Calculated properties

| Compound | Space group | System | Method | Remark | Result |
|---|---|---|---|---|---|
| Cu | Fm-3m | periodically ordered alloy containing 1 Rh_Cu per 16 Cu lattice sites, neutral Cu15Rh cell with Im-3m symmetry, [110] tension, lateral contraction and shears free to relax | PBEsol | not checked against measurements; earlier instabilities weren't tested | ideal tensile strength (first peak of the true stress) 5.96 GPa; engineering tensile strain at the peak stress 7.5 %; change in the ideal tensile strength from the pure host's 5.1 % |
| Ru | Fm-3m | [100] tensile test at a constant confining pressure of 8 GPa, other stresses relaxed, stress and strain measured from the hydrostatically compressed state | PBEsol | not checked against measurements; in r2SCAN an instability sets in before the peak | ideal tensile strength (first peak of the true stress) 56.9 GPa; engineering tensile strain at the peak stress 27.5 % |
| fcc Au with Pb in place of Au at its Σ7 (321)[-111] symmetric tilt grain boundary | - | 1 Pb per 0.32 nm² of GB, tension ⊥ GB, 0 K, fixed lateral cell, 44-site bicrystal, min. lateral size 5.1 Å, GB–GB distance 12 Å | r2SCAN | not checked against measurements; a rearranged structure's, as its atoms slid first; usually a few % past an instability | ideal tensile strength (the highest normal stress) 7.0 GPa |
| GaSb | F-43m | [111] tensile test at a constant confining pressure of 4 GPa, other stresses relaxed, stress and strain measured from the hydrostatically compressed state | HSE06 on r2SCAN geometries | not checked against measurements; a rough estimate, from a coarse k-mesh | ideal tensile strength (estimated at r2SCAN's peak strain) 14.9 GPa |